compound	space group	case	method	remark	result
wurtzite AlN	P63mc	interstitial N, charge +3, Cs symmetry, atom: the defect's N, with 1 N and 1 Al as neighbours	r2SCAN meta-GGA	-	ω_E (stiffest axis, all other atoms clamped) 1482 cm-1; Einstein wavenumber along the intermediate principal axis (all other atoms fixed) 300 cm-1; single-atom vibrational frequency in the softest direction with all other atoms frozen 283 cm-1
amorphous indium gallium oxide with an atomic In:Ga ratio of 1:5	-	Ga atom (neighbours O at 1.86, 1.89 and 1.90 Å; H at 1.54 Å; nearest metal Ga at 3.09 Å; 1.54 Å from the defect) at an O vacancy holding one H (charge -1; as H on metal; the missing O was bonded to 3 Ga; nearest metals Ga at 1.7 Å, Ga at 1.8 Å, Ga at 2.2 Å, In at 3.2 Å and Ga at 3.4 Å)	r²SCAN ΔSCF	not checked against measurements; a learned potential made the glass; metals trap two of the electrons, and in HSE06 such forms are almost never as stable as charge +1; without the cell's charged background, about 0.2 eV higher per unit of positive charge	Ga 2p binding energy relative to the average for gallium in the defect-free film 0.26 eV
rearranged, initially bare monoclinic ZrO2(001) surface in which 5.6 O atoms per nm² have each been replaced by 2 F	-	removal of one surface atom as ZrF4(g), surface area of 1.07 nm² per cell	HSE06//r²SCAN+rVV10	not checked against measurements; an upper bound	ΔE_removal at the most favorable site found, with any ligands drawn from the surface 3.38 eV
amorphous InGaZnO4 with 6.9 OH per nm²	-	band of the symmetric Zn-O stretch of OH bonded to two Zn (one mode per cell) at the reacting site after the step O-H* + O-AlCl2* → (O)2AlCl* + HCl (earlier: AlCl3 monomer binds at O-H and loses Cl as HCl), 1.2 nm² cell	DFT (PBEsol)	one small patch, and a learned potential made the glass; other bonds also changed, which the equation doesn't show; the product may have lower forms	mean bond length ⟨r⟩ of the stretching bonds 1.975 Å
unsaturated bond on a Ge atom bonded to three other Ge atoms, close to the interface of GeO2 on Ge(001)	-	0.9 Å into the Ge from interface 1, total charge +1, reaction: Ge-H → bare Ge + H in a nearby bond	r2SCAN meta-GGA	one path at one site in one model; a carrier stays in the bands, so the reacting atoms have another charge; only H's modes are counted; not checked against measurements	ΔZPE of the forward barrier for H -0.060 eV; ΔZPE of the forward barrier for D -0.042 eV; ΔZPE‡_rev (H) -0.042 eV; zero-point contribution to the barrier of the back reaction with deuterium -0.029 eV; reaction ZPE change, products minus reactants, with ¹H -0.018 eV; zero-point energy correction to the reaction energy, with deuterium -0.013 eV
trigonal Ni2Al3	P-3m1	freestanding nanowire (growth direction [2-1-10], diameter 1.15 nm), Al19Ni12 per period, 31 atoms in total	RPBE on rescaled r²SCAN geometries	not checked against measurements	E − E_bulk per atom (0 K, μ of excess atoms set to that of metallic Al) 0.543 eV/atom; excess energy normalised by nominal surface area (T = 0 K, extra atoms referred to aluminum metal) 1.80 J/m2
amorphous indium gallium zinc oxide with an atomic ratio of In:Ga:Zn = 1:3:6	-	Ga atom (bonded to 4 O at 1.82 to 1.93 Å), defect-free quenched configuration #7	r2SCAN meta-GGA	such values missed their lab check; a learned potential made the glass	C_Q(⁷¹Ga) 20.3 MHz; EFG asymmetry parameter η 0.55
Si2N2O	Cmc21	Sb on Si's site, net spin 0 μB at charge -1 and 1 μB at charge -2	HISS	one charge is never the lowest (negative U); the same atoms are lower as another defect; this method missed its lab check	(1-/2-) charge transition level above the VBM 6.54 eV; (1-/2-) charge transition level below the CBM 0.89 eV
the aqueous oxidation of the Si-Ge bond of Si(GeH3)(OH)2-GeH3 (a cluster model of SiGe) by HO2⁻	-	6 further explicit waters, etchant at 1 mol/L, multistep oxidation	ωB97M-V/SMD//B3LYP-D4	this method missed its lab check	ΔG of the reactant complex vs. separated reactants (25 °C) -17.1 kJ mol⁻¹; Gibbs free energy of the first transition state (Si-O bond formation) relative to the separated reactants at 25 °C 21.5 kJ mol⁻¹; Gibbs free energy of the intermediate (adduct) relative to the separated reactants at 25 °C -8.0 kJ mol⁻¹; G(TS2) − G(separated reactants) at 25 °C (TS2: Ge–O formation, Si–Ge and O–O cleavage, H transfer) 19.5 kJ mol⁻¹; Gibbs energy ΔG of the post-reactive complex relative to the reactants at infinite separation (25 °C) -475.7 kJ mol⁻¹
diffusion of the interstitial F in bulk L12 Al3Sc	-	-	RPBE	not checked against measurements	E_m 0.50 eV
silicon (110) surface with one Si–H bond per top-layer atom	-	reaction Si-H* + AlMe3 → Si-AlMe2* + CH4 (ligand exchange on a hydrogen-ended surface), in-plane supercell area of 1.25 nm²	r²SCAN+rVV10	-	TS bond length of the new H-C bond 1.56 Å; TS bond length of the new Al-Si bond 2.70 Å; saddle-point distance R(Si···H) of the bond broken in the reaction 1.94 Å; saddle-point distance R(Al···C) of the bond broken in the reaction 2.09 Å; lower bound on the magnitude of the TS imaginary frequency 1189 cm-1
reaction Rh(CH2CHCH2)* → Rh* + CH2CHCH2* on Al/Rh-terminated RhAl(110) precovered with 3.0 Cl per nm²	-	in-plane cell area 1.01 nm²	r²SCAN+rVV10//rev-vdW-DF2	the same calculation in rev-vdW-DF2 missed its lab check on clean surfaces' barriers; DFT didn't follow the whole path	reverse activation barrier from the separately adsorbed products 1.01 eV; change in transition-state energy from the clean surface, with both energies relative to the gas 0.10 eV
wurtzite gallium nitride	P6_3mc	Ge-for-Ga substitution next to the N self-interstitial, charge +1, spin 1/2, about C1 symmetry, nucleus: Ga with 4 N at 1.93 to 1.95 Å, 4.54 Å from the atom with the most spin	PBEsol on HSE06 geometries	-	nuclear quadrupole coupling constant (NQCC) of gallium-69 -4.92 MHz; Voronoi spin population of the atom 0.005 electrons
tetragonal vanadium trialuminide (VAl3)	I4/mmm	D0₂₂-type, tensile strain along [110] with all other stress components relaxed	RPBE	-	true tensile stress σ at ε = 1% 2.59 GPa; true tensile stress σ at ε = 2.5% 6.06 GPa; true tensile stress σ at ε = 5% 10.8 GPa; true tensile stress σ at ε = 7.5% 14.6 GPa; true tensile stress σ at ε = 10% 17.4 GPa; true tensile stress σ at ε = 12.5% 19.5 GPa
surface reaction SiHCl3(ads) → SiHCl2(ads) + Cl(ads) on CoSi(100) (Co/Si termination, Co precoverage 20.5 nm⁻²)	-	in-plane cell area 1.17 nm²	harmonic transition-state theory on optB88-vdW//rev-vdW-DF2	the same calculation in rev-vdW-DF2 missed its lab check on clean surfaces' barriers; it may split as it lands; further bonds break past the saddle	log10 of the forward rate constant in s⁻¹ at 200 °C 10.0; log10 of the forward rate constant in s⁻¹ at 300 °C 10.4; log10 of the forward rate constant in s⁻¹ at 400 °C 10.7
near-interface O vacancy complexed with 2 H atoms at o-HfO2(100)/a-SiO2	-	0.3 Å from interface 1, on the orthorhombic HfO2 side	r2SCAN meta-GGA	one site in one model; a metastable level in HSE06; the passivant doesn't stay bonded at the defect; includes a wider rearrangement of the stack; its depth differs with its charge; the same calculation in HSE06 missed its lab check	Fermi energy, from the orthorhombic HfO2 VBM, at which charge states +4 and +3 are equally stable 4.34 eV
α-cristobalite SiO2(101) with a surface NH2 density of 4.9 nm⁻²	-	etch step (*O)SiF3 + H2O(g) → *OH + SiF3(OH)(g) (H2O breaking the last Si-O back bond; once the site has reacted with 2 HF), simulation cell of 1.63 nm²	HSE06-D3(BJ)//r²SCAN+rVV10 with a ωB97M-V cluster correction	not checked against measurements; the surface is metastable, as it has a lower form	initial-state adsorption energy E_ad (negative for binding) -0.55 eV; ΣE(isolated products) − ΣE(isolated reactants) 0.56 eV; reaction energy before product desorption (relative to isolated reactants) -0.27 eV
surface reaction N2H4* → NH2NH* + H* over Ru(0001) at a chd coverage of 1.9 per nm²	-	1.59 nm² cell, chd: 1,3-cyclohexadiene	RPBE//rev-vdW-DF2	any barrier to entering the layer is left out	saddle-point energy with respect to the gaseous reactant 0.58 eV
cyclo[CCH2CHCHCCHCHCH]* → cyclo[CCHCHCHCCHCHCH]* + H* on Rh(100)	-	-	harmonic transition-state theory on r²SCAN+rVV10//rev-vdW-DF2	the same calculation in rev-vdW-DF2 missed its lab check on barriers	log10 of the forward rate constant in s⁻¹ at 200 °C 9.1; log10 of the forward rate constant in s⁻¹ at 300 °C 9.8; log10 of the forward rate constant in s⁻¹ at 400 °C 10.3; log10 of the reverse rate constant in s⁻¹ at 300 °C, per site at unit coverages 6.6
antiparallel bilayer of Bi2SeTe2 in AbCaB BaCbA stacking	-	stacking listed bottom to top, anions in uppercase	DFT-LDA	not checked against measurements	energy relative to AbCaB CbAcB stacking 147.57 meV per unit cell; vertical distance between the nearest atomic planes of adjacent layers 3.770 Å
gaseous CrO2(OH)(OiPr)	-	name: hydroxo(isopropoxo)dioxochromium	ωB97M-V//ωB97X-D3(BJ)	-	O 2p weight in the hole orbital created by vertical ionization 73 %; C 2p weight in the hole orbital created by vertical ionization 17 %; H 1s weight in the hole orbital created by vertical ionization 6 %; RMS radius of the orbital vacated by vertical ionization 1.8 Å
oxidation of the Cd–Te bond in the CdTe cluster model Cd(OH)(H2O)2-TeH by Br2 in aqueous solution	-	1 M etchant, +3 explicit H2O, multi-step oxidation	PBE0-D3(BJ)/SMD//B3LYP-D4	this method missed its lab check; the change with temperature is unreliable; rough, as its top isn't a saddle; the metal has fewer neighbors than in many solids, so may react far more easily than its film; the metal may hold too few waters; ωB97M-V's barriers on metals are below measured ones	lg(k/s⁻¹) per bond from Eyring theory at 80 °C and c(etchant) = 1 mol/L 10.3
neutral aqueous hydrolysis of Si(OSiH3)F2–OSiH3 (a cluster mimicking SiO2) at the Si–O bond	-	no added explicit waters, c(etchant) = 1 mol dm⁻³, adduct-free direct pathway	r²SCAN-D4/SMD//B3LYP-D4	this method missed its lab check	Δ‡G at 25 °C (greatest increase from the reactants or any preceding local minimum) 117.3 kJ mol⁻¹; log10 of the reaction rate per bond in 1/s from the Eyring equation for pure water at 25 °C -7.8
ZnO (wurtzite), Li content 4.17% and Al content 4.17% of cation sites	-	zero pressure, single Zn44Li2Al2O48 SQS realization, uniform (no nucleation or domain walls) switching through the layered hexagonal structure	r²SCAN+rVV10	-	mean anion displacement relative to the cations 1.241 Å; average dynamical charge per anion along the switching path -2.00 e
SrHfO3 perovskite (1 W_Hf + 1 Sr vacancy per 8 f.u.)	-	most stable arrangement identified, P1 cell fully relaxed at 0 GPa	r²SCAN+rVV10	not checked against measurements	average Sr–ligand bond length 2.706 Å; shortest bond distance involving strontium 2.467 Å; ECN of Sr 9; max. Sr displacement from ideal site 0.19 Å; average Hf–ligand bond length 2.070 Å; shortest bond distance involving hafnium 2.027 Å
(0001) slab in vacuum with 7 cation layers cleaved from bulk wurtzite AlN (space group P6_3mc)	-	2 × 2, OH⁻ and H⁺ adsorbed on the positive and negative faces respectively, 3 of each per cell, 1 Sc for Al per 33 Å² cell in the outermost cation layer on the positive side	r²SCAN+rVV10	not checked against measurements; includes a lasting rearrangement of the host; sensitive to the arrangement of H; the k-mesh can miss a band edge	ionisation energy of the positively polarised face 5.28 eV; ionization energy of the negative polar surface 3.36 eV; P+ surface electron affinity 2.71 eV; E_vac − E_CBM at the negative polar face 0.79 eV; calculated E_g (counting any surface states) 2.57 eV
W	Pm-3n	Cr migration by the vacancy mechanism, on W's site, paired with a vacancy of W	r2SCAN meta-GGA	this method missed its lab check on differences between solutes	Q with thermal equilibrium vacancies 6.62 eV; diffusion activation energy at constant vacancy concentration 2.85 eV
CHNH2* → NH2* + CH* on Al/Ru-terminated RuAl(110)	-	-	harmonic transition-state theory on optB88-vdW//rev-vdW-DF2	the same calculation in rev-vdW-DF2 missed its lab check on barriers	log10 of the forward rate constant in s⁻¹ at 200 °C 9.7; log10 of the forward rate constant in s⁻¹ at 300 °C 10.4; log10 of the forward rate constant in s⁻¹ at 400 °C 10.9; log10 of the reverse rate constant in s⁻¹ at 300 °C, per site at unit coverages 3.9
Si0.5Ge0.5(100) passivated with OH on the Si end and H on the Ge end of every dimer, switching sides from one dimer to the next in the row	-	C atom (in CH3; bonded to 3 H, and to Si of the surface) of reacted AlMe3 (split into C2H7AlO (with OH from the slab, with no bond to the surface) and CH3 (on Si)), θ = 0.82 nm⁻²	r²SCAN+rVV10	one random arrangement of the alloy; other products may be lower	carbon–hydrogen bond length 1.09 Å; adsorbate–substrate bond distance d(C–Si) 1.89 Å; height along the surface normal, measured from the adsorbate-free slab's topmost heavy atom 0.2 Å
amorphous indium gallium zinc oxide with an atomic ratio of In:Ga:Zn = 4:1:1	-	O atom (neighbours In at 2.04 Å (which has 5 O), In at 2.10 Å (5 O), In at 2.11 Å (5 O), In at 2.44 Å (7 O)), quenched configuration 7, free of defects, after an energy-lowering rearrangement, broadening width 1 eV, measured ZnO peak used as the energy calibration standard	r²SCAN with half a core hole	not checked against measurements; a learned potential made the glass	oxygen K-edge photoabsorption cross section at peak 1 of 2 1.05 Mb; O K-edge absorption cross section at the 2nd of 2 peaks 0.98 Mb
diffusion of the pair of substitutional W and a vacancy on Ni sites along the Σ5 (310)[001] symmetric tilt grain boundary in CsCl-type NiAl	-	-	DFT (PBEsol)	not checked against measurements; a path might leave an antisite behind; a lower path may exist	E_m along [1-30] 3.92 eV; lowest-direction migration energy relative to bulk -0.30 eV; migration barrier in the easiest direction minus the bulk's, plus the segregation energy -1.50 eV
Ti substituting for Co at the B20 CoSi(001)/O-terminated α-quartz SiO2(0001) coincidence interface	-	areal solute density 1/1.54 nm⁻², commensurate 8:7 surface cells, θ = 0°, ε(SiO2) = 2.9%, 1.8%	r2SCAN meta-GGA	not checked against measurements; an idealized interface, with no sites tried inside the SiO2; the partner has distorted; r2SCAN probably overstates its magnetism; the host has moments that may be an artifact; the interface was relaxed in a higher electronic state	segregation energy at the most stable site, relative to a substitutional site in bulk CoSi (negative = favorable segregation) -2.59 eV